DFT results

Calculations on a surface Ti atom (bonded to 5 N, and to N of the adsorbate; level with the adsorbate-free surface's top heavy atom; one of 2 alike) beside intact adsorbed Hf(NMe2)4 on bare TiN (100) substrate (adsorbed at an areal density of 0.86/nm²) with PBEsol ΔSCF on r2SCAN+rVV10 geometries (remark: its lab check passed, but had no case like this) yield a Ti 2p3/2 relative binding energy (substrate line set to zero) of 0.14 eV.
With RPBE ΔSCF on r2SCAN+rVV10 geometries, we obtain for a surface Ti atom (bonded to 8 Si, and to 2 N of the adsorbate; 1.8 Å below the adsorbate-free surface's top heavy atom) beside intact adsorbed N2 on bare C54-TiSi2(001) (coverage 0.64 per nm²) (remark: its lab check passed, but had no case like this; the thin slab distorts; the surface is metastable, as it has a lower form; a bond of the surface opens) a Ti 2p3/2 relative binding energy (substrate line set to zero) of 0.77 eV.